Computed values

Formula & Case & Functional & Mean length of the Pb atom's bonds to the host (in the sixth atomic layer) [Å] & Mean length of the Pb atom's bonds to the host (in the ninth atomic layer) [Å] \\
\hline
Ge(001)-(2×1):H & neutral Pb atom on Ge's site, slab model with a 1.28 nm² lateral cell & r2SCAN+rVV10 & 2.63 & 2.63 \\